First-principles data

We ran r2SCAN+rVV10 on the reaction HfCp(OMe)3 → Hf(C5H5)(OMe)2* + OMe* (HfCp(OMe)3 = (cyclopentadienyl)trimethoxohafnium) on clean Co(0001) surface (simulation cell cross-section 0.84 nm²) (remark: crowded by its periodic images) and found that its Bader charge of the reacting Co atom at the transition state is 0.19 e, its Bader charge of the reacting Hf atom at the transition state is 2.21 e and its Bader charge of the reacting O atom at the transition state is -1.19 e.